monoclinic TlAgTe₃ (space group #15) by r2SCAN -> E_form -0.12 eV atom⁻¹
rhombohedral SrSn₃S₄ (space group #166) by r2SCAN -> E_form -0.88 eV atom⁻¹
trigonal Ni₉SiSb₂ (space group #164) by r2SCAN -> energy width of the hyperbolic regime 0.00 eV, C* value in CIELAB colour space 10, color coordinate L* 83, CIE a* 0.00, b* 10, smallest principal plasma frequency ħω_p 2.93 eV
calcite-type ScBO₃ by HSE06 -> κL along the highest-κL direction (BTE, HSE06, 300 K) 18.81 W/(m·K)
Th5Cu6 (space group Cmmm) by r2SCAN, from the optical spectrum -> Drude plasma frequency 3.64 eV
tetragonal KSr₈ (space group #139) by r2SCAN -> density ρ 2.34 g/cm3, cohesive energy (E_coh) 1.65 eV atom⁻¹, Fermi-level density of states 0.65 per eV per atom
rhombohedral InTiN₂ (space group #166), (01-18)-oriented surface by PBEsol -> surface formation energy 0.41 J m-2
trigonal Ho₂GeCl₂ (space group #164) by HSE06+D3 -> directionally averaged lattice thermal conductivity κL of the isotopically pure crystal at room temperature from the HSE06 phonon BTE 5.79 W/(m·K)
tetragonal PrNdSb (space group #139) by r2SCAN, for the best-conducting or the mean polarisation (remark: above a zero of ε1 at 1.81 eV that is too damped to count) -> ħω_p of the lowest plasmon (most conductive polarisation or polarisation average) 13.54 eV
rhombohedral Bi₁₆Te₃ (space group #166) by r2SCAN+rVV10 -> volume per atom 35.3 Å³/atom
In4SnSe8 (space group R3m) by HSEsol, of the electrons alone, at long wavelengths -> linear birefringence 0.034, RI 2.869
orthorhombic CsNdHgSe₃ (space group #63), (0 1 0)-oriented surface by r2SCAN (remark: 4f levels left out) -> ionization energy 3.25 eV
tetragonal CdSiSb₂ (space group #122), temperature: 300 by Boltzmann equation in PBEsol -> average lattice thermal conductivity at room temperature from the Boltzmann transport equation (PBEsol) 5.22 W/(m·K), lattice thermal conductivity along the least conductive direction at room temperature (BTE, PBEsol) 4.96 W/(m·K), ratio of highest to lowest directional lattice thermal conductivity at room temperature from the Boltzmann transport equation with PBEsol 1.08, mean frequency-normalised phonon broadening at room temperature from Boltzmann transport with the PBEsol functional 1.17 %, coherence fraction κC/κL at room temperature (PBEsol, BTE) 1.83 %
Ti2V4O9 (space group P-3c1) by r2SCAN+U -> shear elastic modulus 96 GPa, E 250 GPa
tetragonal Cr₅B₂P (space group #140) by G0W0 from r2SCAN -> excited-electron lifetime at 2 eV from one-shot GW 3.5 fs, G₀W₀ IMFP for 2 eV electrons 0.5 nm, G₀W₀ IMFP for 5 eV electrons 0.3 nm, G0W0 hole lifetime at 2 eV 4.9 fs, G0W0 hole inelastic mean free path at 2 eV 0.8 nm
monoclinic CaV₂(PO₄)₂F₂ (space group #5) by r2SCAN+U -> largest site-resolved magnetic moment 1.51 μ_B, net magnetization 0.00 T, energy advantage of parallel spin alignment over the best alternative arrangement -3 meV per magnetic atom
Ho2ZnSb4 (space group P-4m2) by r2SCAN+rVV10 -> shear elastic modulus 34 GPa, E 88 GPa
Ge2Te3 (space group C2/m) by r2SCAN+U+rVV10 -> shear elastic modulus 6 GPa, E 15 GPa
triclinic ZnCo₃Fe₈O₁₆ (space group #1) by r2SCAN+U -> volume per atom 10.6 Å³/atom
HfSnO4 (space group P2/c), temperature: 300 by Boltzmann equation in r2SCAN -> κl,avg (300 K, phonon BTE, r2SCAN) 15.82 W/(m·K), smallest principal value of the lattice thermal conductivity tensor at room temperature from the Boltzmann transport equation with r²SCAN 12.35 W/(m·K), lattice thermal conductivity anisotropy ratio κ_max/κ_min at room temperature (BTE, r2SCAN) 1.50, average phonon broadening relative to mode frequency at room temperature from the BTE with the r2SCAN functional 1.08 %, ratio of coherence conductivity κc to total lattice thermal conductivity κL at room temperature (BTE with the r2SCAN functional) 1.94 %
monoclinic Lu₂Hf₂O₇ (space group #12), (1 3 2)-oriented surface by r2SCAN -> surface formation energy 1.29 J m-2
rhombohedral V₄C₃H (space group #166) by r2SCAN -> E_form -0.57 eV atom⁻¹
monoclinic Y₂Al₂Sn₃ (space group #12) by r2SCAN -> volume per atom 24.9 Å³/atom
melilite-type Y₂Be₂SiO₇ by DD-RSH-CAM with spin-orbit coupling -> calculated E_gap 8.71 eV